DFT results

formula  symmetry  system  functional  result
diamond cubic Si  Fd3̄m  N–Bi defect pair (Nᵢ–Bi_Si), charge +2, Cs symmetry, atom: the defect's N, with 3 Si as neighbours  r2SCAN  highest local vibrational mode (LVM) frequency with only this atom allowed to move 783 cm^-1; second-highest vibrational wavenumber from the single-atom partial Hessian (all other atoms frozen) 741 cm^-1; lowest vibrational wavenumber from the single-atom partial Hessian (all other atoms frozen) 261 cm^-1
α-quartz SiO₂  -  O–Ge defect pair (Oᵢ–Ge_Si), charge -2, C1 symmetry, atom: the defect's O, with 1 Si and 1 Ge as neighbours  RPBE at r2SCAN's lattice  highest local vibrational mode (LVM) frequency with only this atom allowed to move 709 cm^-1
4H-SiC  -  P–C defect pair (P_Si–C_Si), 4H polytype, charge +1, C1 symmetry, atom: the defect's P, with 4 C as neighbours  r2SCAN  highest local vibrational mode (LVM) frequency with only this atom allowed to move 519 cm^-1; second-highest vibrational wavenumber from the single-atom partial Hessian (all other atoms frozen) 511 cm^-1; lowest vibrational wavenumber from the single-atom partial Hessian (all other atoms frozen) 482 cm^-1
monoclinic HfO2  P21/c  interstitial O next to interstitial O, charge +2, C1 symmetry, atom: the defect's O with the shorter distance to its nearest O, with 2 O and 2 Hf as neighbours  r2SCAN  highest local vibrational mode (LVM) frequency with only this atom allowed to move 624 cm^-1; second-highest vibrational wavenumber from the single-atom partial Hessian (all other atoms frozen) 505 cm^-1; lowest vibrational wavenumber from the single-atom partial Hessian (all other atoms frozen) 361 cm^-1